* ScGa2CrO6 in R3: LDA+U highest spin magnetic moment among all atomic sites 2.829 μ_B
* CrAlSe3 in Cmc21: vdW-DF-cx highest spin magnetic moment among all atomic sites 2.992 μ_B
* Bi<sub>3</sub>TaO<sub>7</sub> in C222<sub>1</sub>, No. 20, molybdenum dopant on a tantalum site (Mo<sub>Ta</sub>), 1 out of 4: HSE06 hybrid DFT (remark: doubtful: differences from other cells or methods may come from unequal k-meshes, smearings or other settings) highest spin magnetic moment among all atomic sites 0.548 μ_B
* Ta<sub>2</sub>VO<sub>6</sub> in P-31m, No. 162: HSE06 hybrid DFT highest spin magnetic moment among all atomic sites 2.648 μ_B
* HfVSnS<sub>6</sub> in Cm, No. 8, two-dimensional structure, 1 monolayer: rVV10 highest spin magnetic moment among all atomic sites 0.967 μ_B
* MnAu<sub>2</sub>Ag (100) in I-4m2, No. 119, 8.0 Å slab: r2SCAN meta-GGA highest spin magnetic moment among all atomic sites 4.551 μ_B
* Mg2FeTaO6 in R3: r2SCAN+rVV10 (remark: not the ground state) highest spin magnetic moment among all atomic sites 3.996 μ_B
* Na<sub>4</sub>CoO<sub>4</sub> in P-1, No. 2, nitrogen dopant on an oxygen site (N<sub>O</sub>) (site 4 of 4), 1 out of 16: r2SCAN meta-GGA (remark: not the ground state) highest spin magnetic moment among all atomic sites 3.067 μ_B
* MgOsO<sub>4</sub>, (010)-oriented film, approximately 13 Å in thickness, {110}-oriented in the parent tetragonal frame, selenium in place of the outermost oxygen: r2SCAN meta-GGA (remark: doubtful: the result may have an error that comes from the set-up or the analysis) highest spin magnetic moment among all atomic sites 0.893 μ_B
* TiVO<sub>3</sub> in R3c, No. 161: r2SCAN meta-GGA (remark: not the ground state) highest spin magnetic moment among all atomic sites 2.294 μ_B, excess enthalpy over a mechanical mixture of R-3c V<sub>2</sub>O<sub>3</sub> and R-3c Ti<sub>2</sub>O<sub>3</sub> -59.10 meV/atom
* MoVSe<sub>3</sub>Te in P3m1, No. 156: HSEsol highest spin magnetic moment among all atomic sites 1.325 μ_B
* CsNaC2 in Pbcm, neutral C vacancy (5-fold site), 32-atom cell: HSEsol (remark: doubtful: differences from other cells or methods may come from unequal k-meshes, smearings or other settings) highest spin magnetic moment among all atomic sites 1.439 μ_B
* Y<sub>6</sub>CoI<sub>10</sub> in P-1, No. 2: r2SCAN meta-GGA highest spin magnetic moment among all atomic sites 0.485 μ_B
* UV<sub>2</sub>O<sub>6</sub> in C2/m, No. 12: r2SCAN meta-GGA highest spin magnetic moment among all atomic sites 1.385 μ_B
* Co<sub>3</sub>Sn<sub>2</sub>Se<sub>2</sub> in R-3m, No. 166: DFT (PBEsol) (remark: doubtful: the smearing may have much effect on the result) highest spin magnetic moment among all atomic sites 0.290 μ_B
* Hf₂VPtSe₆Te₂ in Pm, no. 6: HSE06+D3(BJ) highest spin magnetic moment among all atomic sites 1.923 μ_B
* InFeTa<sub>2</sub>O<sub>8</sub> in Cm, No. 8: r2SCAN meta-GGA highest spin magnetic moment among all atomic sites 4.141 μ_B, median of the energy distribution of optical transitions 7.219 eV, excess enthalpy over a mechanical mixture of C2/m InTaO<sub>4</sub> and C2/m FeTaO<sub>4</sub> 16.33 meV/atom
* Y<sub>2</sub>MnAsO<sub>8</sub> in I-4m2, No. 119: r2SCAN-L highest spin magnetic moment among all atomic sites 1.544 μ_B
* CaV<sub>3</sub>O<sub>8</sub> (110) in C2/m, No. 12, 14.0 Å slab: HSE06 hybrid DFT highest spin magnetic moment among all atomic sites 0.835 μ_B
* VNbMo<sub>2</sub>O<sub>10</sub> in P4mm, No. 99: HSE03 highest spin magnetic moment among all atomic sites 0.718 μ_B
* Ca2VO4 in Pbam, (010) surface, 13.7 Å film: HSEsol highest spin magnetic moment among all atomic sites 0.850 μ_B
* scheelite-type barium tungstate in I4<sub>1</sub>/a, No. 88, silver dopant on a tungsten site (Ag<sub>W</sub>), 1 out of 8: TASK (remark: doubtful: the run may have ended in a false, metastable or unconverged electronic or spin state) highest spin magnetic moment among all atomic sites 0.565 μ_B
* CuWO<sub>4</sub> (copper tungstate) in P2<sub>1</sub>/c, No. 14, (001) surface plane, 5.3 Å slab: HSE06 hybrid DFT (remark: not the ground state) highest spin magnetic moment among all atomic sites 0.765 μ_B
* Li<sub>5</sub>RuO<sub>4</sub> in C2/m, No. 12: HSE06 hybrid DFT highest spin magnetic moment among all atomic sites 2.353 μ_B
* NaRuF₆ in C2, monoclinic: optPBE-vdW highest spin magnetic moment among all atomic sites 2.080 μ_B
* Cs<sub>2</sub>PuO<sub>2</sub>Br<sub>4</sub> in C2/m, No. 12: DFT (PBEsol) highest spin magnetic moment among all atomic sites 2.351 μ_B
* Ca<sub>2</sub>MnI<sub>6</sub> in P-31m, No. 162, two-dimensional structure, 2-layer: rVV10 highest spin magnetic moment among all atomic sites 4.540 μ_B
* Cr2TeO6 in P42/mnm, (001) surface, 9.1 Å film: r2SCAN meta-GGA highest spin magnetic moment among all atomic sites 2.549 μ_B
* Ba<sub>2</sub>MnAs<sub>2</sub>O<sub>8</sub> in P-1, No. 2: PBEsol+U highest spin magnetic moment among all atomic sites 4.623 μ_B
* FeIn2Se4 in I-42m, (101) surface, 10.3 Å film: r2SCAN+rVV10 highest spin magnetic moment among all atomic sites 3.383 μ_B
* ordered MnClBr<sub>0.5</sub>I<sub>0.5</sub> in Cm, No. 8: Hartree-Fock highest spin magnetic moment among all atomic sites 4.792 μ_B
* Ba<sub>3</sub>Hf<sub>2</sub>O<sub>7</sub> in I4/mmm, No. 139, lutetium dopant on a hafnium site (Lu<sub>Hf</sub>), 1 out of 4: r2SCAN meta-GGA highest spin magnetic moment among all atomic sites 0.208 μ_B